Calculated properties

ScGa2AlO6 [Pna21] was studied in PBE0, where its ε_inf equals 3.52, its lowest Γ-point optical vibrational wavenumber equals 41 1/cm and its highest zone-centre phonon wavenumber with the longitudinal-optical (LO) correction equals 811 1/cm. HfTe3O8 [Ia-3] was studied in r2SCAN, of the electrons alone, at long wavelengths, where its birefringence equals 0.000 and its optical refractive index equals 2.062. Within HSE06, MnHfW3O12 [R-3] is found to have a volume per atom of 19.7 Å³ per atom. The (10-11) facet of Ti4AlO2 [P63/mmc] was studied in r2SCAN, where its work function φ equals 3.69 eV. The (110) facet of TiW2N5 [Cmcm] was studied in r2SCAN, where its work function φ equals 4.17 eV. Nb15MoCo16Ge12Si4 [I-43m] was studied in r2SCAN, where its volume per atom equals 15.0 Å³ per atom. La3O4 [R-3m] was studied in r2SCAN, where its crystal density equals 6.76 g/cm3, its formation energy ΔEcp relative to the most competing phases equals 80 meV/atom, its E_coh equals 6.74 eV atom⁻¹ and its density of states at the Fermi level equals 0.33 per eV per atom. MgMo3F20 [P-3] was studied in r2SCAN+U+rVV10, where its total magnetic moment per atom equals 0.00 Bohr magnetons per atom. K3Ir2H9 [R-3c] was studied in r2SCAN, where its volume per atom equals 14.7 Å³ per atom. Within r2SCAN, MgPtTeO6 [P6322] is found to have a calculated Eg of 2.69 eV. Within r2SCAN, the (010) surface of Ba6NiBi2 [Amm2] is found to have a valence band maximum below the vacuum level of 2.15 eV. ordered LiSrSb0.75As0.25 [Pm] was studied in r2SCANh, where its calculated min. direct gap equals 1.57 eV, its calculated band gap including spin-orbit coupling equals 1.42 eV, its crystal density equals 4.29 g/cm3 and its formation energy ΔEcp relative to the most competing phases equals 12 meV/atom.